{"compound": "Nb2ZrK3O9", "space_group": "#164", "system": "neutral zirconium interstitial, 30-atom supercell, referenced to the pure elements", "method": "r2SCAN+D3(BJ)+SOC", "defect formation enthalpy ΔHf [eV]": -3.29}
{"compound": "NiZr3Hf3Sb2", "space_group": "#157", "system": "neutral interstitial hydrogen, 27-atom supercell, referenced to the pure elements", "method": "HSE", "remark": "doubtful: it includes the strain energy of another functional's geometry", "defect formation enthalpy ΔHf [eV]": -0.57}
{"compound": "CuAgIrY3Mg3", "space_group": "#143", "system": "neutral antisite silver on the magnesium sublattice, 27-atom supercell, referenced to the pure elements", "method": "SevenNet-0 (machine-learned potential)", "defect formation enthalpy ΔHf [eV]": -0.14}
{"compound": "KMgCuS2", "space_group": "P2/c", "system": "neutral Cu vacancy, 40-atom cell, from the pure elements", "method": "MACE-MPA-0+D3(BJ) (machine-learned potential)", "defect formation enthalpy ΔHf [eV]": 0.24}
{"compound": "RuW5Ta6", "space_group": "#71", "system": "neutral interstitial hydrogen, 24-atom supercell, referenced to the pure elements", "method": "DFT-LDA", "remark": "doubtful: it includes the strain energy of another functional's geometry", "defect formation enthalpy ΔHf [eV]": -0.34}
{"compound": "Cd6S2SeTe3", "space_group": "Cm", "system": "neutral Se-on-S antisite (site 2 of 2), 36-atom cell, from the pure elements", "method": "GGA-PBEsol", "defect formation enthalpy ΔHf [eV]": 0.03}
{"compound": "NbTaC2", "space_group": "#10", "system": "neutral missing carbon atom (site 3 of 4), 24-atom supercell, referenced to the pure elements", "method": "r²SCAN", "defect formation enthalpy ΔHf [eV]": 0.60}
{"compound": "Mo6BaTe6", "space_group": "#174", "system": "neutral antisite tellurium on the molybdenum sublattice (site 1 of 2), 26-atom supercell, referenced to the pure elements", "method": "HSE", "remark": "doubtful: it includes the strain energy of another functional's geometry", "defect formation enthalpy ΔHf [eV]": 2.69}